First-principles data

Ta2CaSrN2O4 (space group #6)
functional: AM05
remark: doubtful: the cell and its end members may not have kept one structure
alloy formation enthalpy from the Pmc21 parent compounds SrTaNO2 and CaTaNO2: 7.993 meV per atom